Within BEEF-vdW, Ag4Au5Zn (space group P2/m) is found to have a N(E) within ~0.2 eV of EF of 0.274 states/eV per atom. Nb3CAs (space group Cmcm) (in the V3CAs lattice) was studied in PBEsol, where its N(E) within ~0.2 eV of EF equals 0.429 states/eV per atom, its shear modulus (VRH average) equals 151.0 GPa, its Young's modulus E in the Hill approximation equals 412.1 GPa, its VRH Poisson's ratio equals 0.364, its longitudinal sound speed in the polycrystalline material equals 8.266 km/s and its polycrystalline transverse sound velocity equals 3.819 km/s. Within r2SCAN+SOC, the titanium selenide TiSe (space group P63/mmc) (in the TiPo lattice) is found to have a N(E) within ~0.2 eV of EF of 1.196 states/eV per atom and an average Fermi velocity of 1.708 10⁵ m/s. Within r2SCAN, the calcium technetium fluoride CaTcF6 (space group R-3) (remark: doubtful: the average over energy may be far from the value at the Fermi level itself, and can even change the other way) is found to have a N(E) within ~0.2 eV of EF of 1.922 states/eV per atom. the In-Al compound InAl2 (space group P-3m1) was studied in vdW-DF-cx, where its N(E) within ~0.2 eV of EF equals 0.425 states/eV per atom and its average Fermi velocity equals 13.00 10⁵ m/s. the Mg-Zn-Ga compound Mg4ZnGa (space group P4/mmm) (uniaxial strain ε = +1.5% along [100]) was studied in r2SCAN, where its N(E) within ~0.2 eV of EF equals 0.334 states/eV per atom, its elastic strain energy equals 0.875 meV per atom and its longitudinal stress in uniaxial tension (+) or compression (−) equals 0.869 GPa. Within HSE06, the V-Pd-Au compound V2PdAu (space group P4/mmm) is found to have a N(E) within ~0.2 eV of EF of 0.673 states/eV per atom, an average Fermi velocity of 3.953 10⁵ m/s, a shear modulus (VRH average) of 98.83 GPa, a Young's modulus E in the Hill approximation of 256.4 GPa, an elastic stiffness constant C11 of 287.2 GPa and an elastic stiffness constant C12 of 213.8 GPa. Within r2SCAN, the cadmium lead telluride Cd4PbTe5 (space group R-3m) (external pressure of 3 GPa) (remark: doubtful) is found to have a N(E) within ~0.2 eV of EF of 0.209 states/eV per atom. the hafnium cobalt carbide Hf2Co6C (space group Fm-3m) (antiferromagnetic order between adjacent (111) planes) was studied in HLE17, where its N(E) within ~0.2 eV of EF equals 0.640 states/eV per atom and its highest spin moment of any atom equals 0.602 μB. the tungsten ruthenium cobalt silicide WRu3CoSi5 (space group P4mm) ((001) biaxial strain, ε = -2.4%) was studied in HSE12s, where its N(E) within ~0.2 eV of EF equals 0.351 states/eV per atom, its elastic strain energy equals 25.46 meV per atom and its average of the two in-plane principal stresses (tension taken as positive) equals -14.08 GPa. Within HSE06, the barium manganese arsenide BaMnAs (space group P4/nmm) (external pressure of 4.5 GPa) (remark: doubtful: it relaxed to a cell whose proportions differ from the given one's by over 8%) is found to have a N(E) within ~0.2 eV of EF of 0.357 states/eV per atom, a spin polarization around the Fermi energy of -88.65 %, a shear modulus (VRH average) of 12.85 GPa, a Young's modulus E in the Hill approximation of 35.17 GPa, an elastic stiffness constant C11 of 96.85 GPa and an elastic stiffness constant C12 of 17.49 GPa. Pb4SiGe3 (space group R3m) was studied in SCAN, where its N(E) within ~0.2 eV of EF equals 0.387 states/eV per atom. Within r2SCAN, the Ti-Ni compound TiNi3 (space group Pmmn) (external pressure of 10 GPa) (remark: doubtful: the average over energy may be far from the value at the Fermi level itself, and can even change the other way) is found to have a N(E) within ~0.2 eV of EF of 0.431 states/eV per atom. Within HSE06, the Ni-Cu-Al compound NiCu2Al4 (space group Cmmm) (in the IrCu2Al4 lattice) is found to have a N(E) within ~0.2 eV of EF of 0.166 states/eV per atom, a VRH Poisson's ratio of 0.204, a longitudinal sound speed in the polycrystalline material of 6.476 km/s, a polycrystalline transverse sound velocity of 3.948 km/s and a Debye characteristic temperature from elastic data of 533.1 K. Within rVV10, the vanadium rhenium selenide VReSe4 (space group Cm) (external pressure of 6 GPa) is found to have a N(E) within ~0.2 eV of EF of 0.388 states/eV per atom. Within PBEsol, RePd6Au2 (space group C2/m) (-0.5% biaxial strain in the (010) plane) is found to have a N(E) within ~0.2 eV of EF of 1.126 states/eV per atom, an elastic strain energy of 0.470 meV per atom and an average of the two in-plane principal stresses (tension taken as positive) of -1.082 GPa.